1. α-cristobalite SiO2(101) with 4.9 single silanols per nm², band of the bend of OH bonded to Si (mixed with the Si-O stretch of OH bonded to Si; motion of the slab's own bonds; one mode per cell) at the reacting site before the step O-SiMe3* + SiH2(NEt2)2 → O-SiH2(NEt2)* + SiMe3(NEt2) (earlier: SiMe3(NMe2) binds at O-H and loses NMe2 as HNMe2), 1.6 nm² cell: r2SCAN+rVV10 (remark: not checked against measurements) out-of-plane IR intensity per cell 1.2 km/mol